First-principles data

DFT-HSE06 gives MnPt5 (space group Cmmm) a formation energy of -0.43 eV per atom. BLYP predicts that BaLa₂Ru (space group R3m) (remark: doubtful: it includes the strain energy of another functional's geometry) has a formation energy of -0.29 eV per atom. DFT-PBEsol predicts that BaMg2Zn2 (space group I4/mmm) has a formation energy of -0.13 eV per atom. MACE-MPA-0 (machine-learned potential) gives Mn₂FeGa (space group P4/mmm) a formation energy of -0.08 eV per atom.